DFT results

At the mBEEF level, neutral V_Hf (site 4 of 4) in trigonal Hf₄TiS₄Se₆ (P3m1, trigonal) (45-atom cell) shows a calculated energy gap between occupied and unoccupied states of 0.000 eV.

According to DFT-LDA, neutral Mo_Se (site 1 of 2) in hexagonal Mo₂SSe₂Te (P-6m2, hexagonal) (36-atom cell) (remark: doubtful: the moment doesn't fit the electron count, so bands are partly filled on this k-mesh) has a calculated energy gap between occupied and unoccupied states of 0.000 eV.

According to BEEF-vdW, Pb_Ca in monoclinic SrCaAuN (P2₁/m, monoclinic) (1 in 8) (remark: doubtful: the moment doesn't fit the electron count, so bands are partly filled on this k-mesh) has a calculated energy gap between occupied and unoccupied states of 0.000 eV.

According to r²SCAN, neutral Asᵢ in rhombohedral Ga₈PAs₄Sb₃ (R3m, rhombohedral) (48-atom cell) has a calculated energy gap between occupied and unoccupied states of 0.000 eV.

According to DD-PBE0, Ca substituting for Ti in ramsdellite TiO2 (Pnma) (25% Ca) has a calculated energy gap between occupied and unoccupied states of 1.917 eV, a total spin magnetic moment of the cell of 2 μB and a largest on-site spin moment of 1.036 μB.

At the DD-PBE0 level, As substituting for Al in GdAlO3 perovskite (Pnma) (1 in 8) shows a calculated energy gap between occupied and unoccupied states of 5.136 eV, a total spin magnetic moment of the cell of 56 μB and a largest on-site spin moment of 6.930 μB.

At the DD-RSH-CAM level, Ru_Si in zircon (ZrSiO₄) (1 in 8) shows a calculated energy gap between occupied and unoccupied states of 3.890 eV, a total spin magnetic moment of the cell of 2 μB and a largest on-site spin moment of 1.191 μB.

At the r2SCAN+rVV10 level, Sn_P (site 8 of 8) in monoclinic MnP₄ (Cc, monoclinic) (1 in 32) shows a calculated energy gap between occupied and unoccupied states of 0.054 eV.

According to HSE, neutral Ti_Ni in monoclinic Ti₃Ni₄Si₄ (C2/m, monoclinic) (33-atom cell) has a calculated energy gap between occupied and unoccupied states of 0.000 eV.

At the HSE level, N_O (site 2 of 3) in monoclinic SrVP₂O₈ (C2/m, monoclinic) (1 in 24) shows a calculated energy gap between occupied and unoccupied states of 1.231 eV, a total spin magnetic moment of the cell of 2 μB and a largest on-site spin moment of 0.989 μB.

According to GGA-PBEsol, Bi_Cd in tetragonal BeCdGe₂As₄ (I-4, tetragonal) (1 in 5) has a calculated energy gap between occupied and unoccupied states of 0.000 eV.

According to HISS, Pb_Ga (site 1 of 2) in monoclinic In₃GaAs₄ (Cm, monoclinic) (1 in 6) has a calculated energy gap between occupied and unoccupied states of 0.000 eV.

According to N12, Mg substituting for In (next to 3 P and 1 Sb) in In2GaP2Sb (Cm) (1 in 12) has a calculated energy gap between occupied and unoccupied states of 0.000 eV.

According to optB88-vdW, Cd_Ta in monoclinic TaTe₄ (C2/c, monoclinic) (1 in 6) has a calculated energy gap between occupied and unoccupied states of 0.000 eV.

At the revM06 level, neutral Clᵢ in rhombohedral AgTaCl₆ (R-3, rhombohedral) (32-atom cell) shows a calculated energy gap between occupied and unoccupied states of 2.249 eV, a total spin magnetic moment of the cell of 1 μB and a largest on-site spin moment of 0.215 μB.

At the GGA-PBEsol level, neutral V_O (6-fold site) in cubic Cd₆SnO₈ (Fm-3m, cubic) (30-atom cell) shows a calculated energy gap between occupied and unoccupied states of 0.000 eV.